Within DFT (PBEsol), ZnSe (+2.4% (001) biaxial strain) is found to have a theoretical minimum direct energy gap of 1.036 eV. Experiment gives unstrained ZnSe (F-43m) a band gap of 2.58 eV (298 K, direct).